Calculated properties

Formula  Symmetry  Case  Functional  Remark  Result
Bi3ScO6  R-3  interstitial Bi  r2SCAN with HSE06 band edges  further charges may be stable  (+3/+1) transition level above the valence band 1.72 eV; (+3/+1) transition level below the conduction band 1.75 eV; (+1/−1) transition level above the valence band 2.28 eV; (+1/−1) transition level below the conduction band 1.18 eV
cubic NbO₃Sr  -  (110)-oriented surface, SrNbO termination above 2 O and, on the other side, 2 O termination above SrNbO  r²SCAN  -  average surface formation energy 1.73 J/m^2; mean tensile surface stress τ (in-plane average) 1.4 N/m
rutile titania  -  Ir at the Ti position (Ir_Ti)  r2SCAN with HSE06 band edges  further charges may be stable  number of unpaired electrons (q = +2) 3; number of unpaired electrons (q = +1) 2; number of unpaired electrons (q = 0) 1; number of unpaired electrons (q = -1) 0.00
Cu₀.₅₀₈Pd₀.₄₉₂  Fm3̄m  random solid solution  r²SCAN  -  formation energy per atom -0.1 eV atom⁻¹
CuGaSe₃Zn  Cm  (010)-oriented surface, CuGaSe3Zn termination above CuGaSe3Zn, from the bulk band edges  HSE06  -  electron affinity 4.2 eV
C₉H₉ClCuN₅  P1̄  (111)-oriented surface, H termination above CHCl, from the bulk band edges  r2SCAN+rVV10  -  electron affinity 3.2 eV
AsO₅Sb  P2₁2₁2₁  Si at the Sb position (Si_Sb)  r2SCAN with HSE06 band edges  -  number of unpaired electrons (q = +1) 0.00; number of unpaired electrons (q = 0) 1; number of unpaired electrons (q = -1) 0.00
diamond cubic silicon  Fd3̄m  B–vacancy defect pair (B_Si–V_Si)  HSE06  -  (+1/0) donor level above the valence band 0.24 eV; (+1/0) donor level below the conduction band 0.91 eV; (0/−1) acceptor level above the valence band 0.75 eV; (0/−1) acceptor level below the conduction band 0.40 eV
Na2Cu2ZrS4  C2/m  (001) surface, ending in Na over S, from the bulk band edges  r²SCAN  -  ionization potential (IP) 2.6 eV
Cs₂F₇Pa  C2/c  (201̄)-oriented surface, F termination above F, from the bulk band edges  r²SCAN  -  ionization potential (IP) 8.6 eV
Ge₂O₆Ti  C2/c  (111̄)-oriented surface, O termination above Ge  r²SCAN  -  occupied surface-state level above the bulk VBM 0.36 eV; isotropic part of the surface stress tensor (positive for tension) 0.1 N/m
AgAlSSe  Cc  F at the Se position (F_Se), in the growth limit that most favours this defect  r2SCAN with HSE06 band edges  -  formation energy (E_F = E_g/2) 1.68 eV
Ca2(Se2O5)(SeO3)  P-1  F on O's site, site 2i at 0.25 0.07 0.96  r2SCAN with HSE06 band edges  -  E_ZPL (hole capture, initial charge 0) 2.57 eV; Franck-Condon shift d_FC for capture of a hole by a center of charge 0 1.97 eV; mean phonon energy E_ph for capture of a hole by the 0 charge state 34 meV; lower bound to the Huang-Rhys S factor for hole capture at a centre in charge state 0 57.9; classical barrier ΔE_b for non-radiative hole capture in the 0 charge state 0.05 eV
calcium metavanadate  C2/m  F at the O position (F_O), lattice site 4i, frac. coords [0.09, 0, 0.73]  r2SCAN with HSE06 band edges  further charges may be stable  emission bandwidth at 300 K for hole capture by a center of charge 0 0.64 eV
BaRh2Ge4S6  Pbca  S vacancy, site 8c at 0.0 0.55 0.0  r2SCAN with HSE06 band edges  -  E_ZPL (hole capture, initial charge -2) 1.17 eV; Franck-Condon shift d_FC for capture of a hole by a center of charge -2 0.30 eV; mean phonon energy E_ph for capture of a hole by the -2 charge state 13 meV; lower bound to the Huang-Rhys S factor for hole capture at a centre in charge state -2 22.7; classical barrier ΔE_b for non-radiative hole capture in the -2 charge state 0.63 eV; PL band maximum ħω_max for radiative capture of a VBM hole in charge state -2 0.87 eV
tetragonal Mo5Si3  I4/mcm  (100) surface, ending in Mo over Si  r²SCAN  -  surface formation energy 2.5 J/m^2
RbAg3S2  C2/m  Cd on Ag's site, site 4i at 0.4 0 0.35, in the growth that favours it most  r2SCAN with HSE06 band edges  -  formation energy (E_F = E_g/2) 0.38 eV
Br₃HgTl  P2₁/m  -  HSE06  -  computed bandgap in the monolayer limit 3.03 eV
ordered inverse spinel magnesium gallate  P4₁22  H in an interstitial position (Hᵢ)  r2SCAN with HSE06 band edges  -  (+1/−1) transition level above the valence band 4.27 eV; (+1/−1) transition level below the conduction band 0.49 eV
In2O3  -  Ga migration by the vacancy mechanism, bixbyite, on In's site, paired with a vacancy of In, charge -3  RPA+ on r2SCAN's orbitals  this method missed its lab check  migration energy for three-dimensional diffusion 1.91 eV
wurtzite GaN  P63mc  Mo on Ga's site  DD-RSH-CAM  further charges may be stable  free-to-bound emission linewidth at 300 K (electron capture in charge state +2) 0.59 eV
Heusler Cu₂InSc  Fm3̄m  (111)-oriented surface, Cu termination above In  r²SCAN  -  work function 4.1 eV
AlGaSb₂  R3m  Sb on the Ga site (Sb_Ga), in the growth limit that most favours this defect  r2SCAN+rVV10 with HSE06 band edges  further charges may be stable  formation energy at the VBM for charge state +2 0.60 eV; formation energy at the VBM for charge state +1 1.01 eV; formation energy at the VBM for charge state 0 1.76 eV
Ag₂BaTe₂  Pnma  (210)-oriented surface, Te termination above Te and Ba, from the bulk band edges  HSE06  -  electron affinity 3.3 eV